Simulation summary

KVS₂O₈ (#148), neutral missing oxygen atom (Va_O) (4-fold site), 36-atom host supercell
functional: HSE06 hybrid DFT
remark: doubtful
theoretical widest gap near the Fermi level: 3.278 eV

HfSnO₄ (#113), germanium replacing tin (Ge_Sn), 1 in every 4 substituted
functional: GGA-PBEsol
theoretical widest gap near the Fermi level: 2.507 eV
theoretical gap between filled and empty levels: 2.507 eV